| Formula | Space group | Method | Result |
|---|---|---|---|
| K2CdPuS4 | P2/m | r2SCAN+rVV10 | hole mass (along b) 0.36 m_e; hole mass (along a) 2.8 m_e |
| MnS6F2 | C2/m | r2SCAN+rVV10 | hole mass (at 21° from [10−1]) 1.8 m_e; hole mass (at 26° from [101]) 3.2 m_e; hole mass (along b) 3.6 m_e |
| Rb2OsBr4F2 | C2/m | r2SCAN+rVV10 | hole mass (along b) 1.4 m_e; hole mass (along c) 1.7 m_e |
| BiPO4 | Pmn21 | r2SCAN | hole mass (along b) 0.64 m_e; hole mass (along a) 0.83 m_e; hole mass (along c) 1.1 m_e |
| C16H10N2O3 | P-1 | r2SCAN+rVV10 | hole mass (at 18° from [1−10]) 2.0 m_e; hole mass (at 24° from [110]) 5.9 m_e |
| NaLiSnF6 | P-31c | r2SCAN | hole mass (in the ab plane) 34 m_e; hole mass (along c) 19 m_e |
| Fr2TeO2F4 | C2/m | r2SCAN | hole mass (along b) 2.2 m_e; hole mass (at 19° from [101]) 8.5 m_e |
| natron (Na2CO3·10H2O) | - | r2SCAN+rVV10 | hole mass (at 2° from c) 20 m_e |
| C6H10N4O6 | C2/c | r2SCAN+rVV10 | hole mass (at 7° from the normal to the ab plane) 4.3 m_e; hole mass (along b) 20 m_e |
| C18H16Cl2N4O2S2 | P-1 | r2SCAN+rVV10 | hole mass (at 9° from [110]) 3.7 m_e; hole mass (at 12° from [1−10]) 7.8 m_e |
| AlTi2V2S8 | Imm2 | r2SCAN | hole mass (along a) 3.2 m_e; hole mass (along b) 4.3 m_e; hole mass (along c) 6.2 m_e |
| Sr14Sn3P12 | R3 | r2SCAN+rVV10 | hole mass (in the ab plane) 8.2 m_e; hole mass (along c) 2.5 m_e |
| C10H11Br2CuNO5S | P-1 | r2SCAN+rVV10 | hole mass (at 16° from a) 6.0 m_e; hole mass (at 17° from the normal to the ac plane) 12 m_e; hole mass (at 10° from the normal to the ab plane) 16 m_e |
| C12H9N3O2S | P-1 | r2SCAN+rVV10 | hole mass (at 18° from a) 1.7 m_e; hole mass (at 5° from b) 2.9 m_e; hole mass (at 6° from the normal to the ab plane) 20 m_e |
| SiH3F (fluorosilane) | P2_1/c | r2SCAN+rVV10 | hole mass (at 24° from [101]) 3.1 m_e; hole mass (along b) 5.6 m_e; hole mass (at 12° from [10−1]) 8.6 m_e |
| Na2SnGeCl6 | R3 | r2SCAN+rVV10 | hole mass (in the ab plane) 1.4 m_e; hole mass (along c) 2.4 m_e |
| Dy3TmS6 | R-3 | r2SCAN+rVV10 | hole mass (in the ab plane) 1.0 m_e; hole mass (along c) 1.8 m_e |
| TbOAt | P4/nmm | r2SCAN+rVV10 | hole mass (in the ab plane) 0.39 m_e; hole mass (along c) 3.3 m_e |
| C28H28N4O2S2 | P-1 | r2SCAN+rVV10 | hole mass (at 14° from the normal to the bc plane) 6.3 m_e; hole mass (at 16° from [011]) 15 m_e |
| PbReO4Cl | C2/m | r2SCAN+rVV10 | hole mass (at 14° from the normal to the bc plane) 4.0 m_e; hole mass (along b) 5.8 m_e; hole mass (at 14° from c) 34 m_e |
| CeCmV2O8 | I-4m2 | r2SCAN+U | hole mass (along c) 6.5 m_e |
| K3Ce3HfS8 | R-3m | r2SCAN+rVV10 | hole mass (in the ab plane) 46 m_e |
| Zn2P2O7 | C2 | r2SCAN | hole mass (along a) 2.3 m_e; hole mass (along b) 3.2 m_e |
| LaBiCl6 | C2/m | r2SCAN+rVV10 | hole mass (at 2° from [10−1]) 0.73 m_e; hole mass (at 2° from [101]) 0.98 m_e; hole mass (along b) 4.6 m_e |
| Sn2PoSe6 | C2/m | r2SCAN+rVV10 | hole mass (at 10° from the normal to the ab plane) 0.48 m_e; hole mass (along b) 0.51 m_e; hole mass (at 10° from a) 2.6 m_e |
| Y3Si6N11 | P4bm | r2SCAN | hole mass (in the ab plane) 2.9 m_e; hole mass (along c) 0.88 m_e |
| Cs2AmCl4 | I4/mmm | r2SCAN+rVV10 | hole mass (in the ab plane) 2.0 m_e |
| Na2LiRhH6 | P-3m1 | r2SCAN | hole mass (in the ab plane) 6.5 m_e; hole mass (along c) 5.7 m_e |
| USe2Br2 | C2/m | r2SCAN+rVV10 | hole mass (at 3° from the normal to the bc plane) 47 m_e |
| Tl4Pu3TiS8 | R-3m | r2SCAN+rVV10 | hole mass (in the ab plane) 7.3 m_e; hole mass (along c) 16 m_e |
| NaBaAgH4 | P3m1 | r2SCAN | hole mass (in the ab plane) 2.3 m_e; hole mass (along c) 0.69 m_e |
| In2S3 | C2/m | r2SCAN | hole mass (along c) 0.45 m_e; hole mass (normal to the bc plane) 7.4 m_e; hole mass (along b) 20 m_e |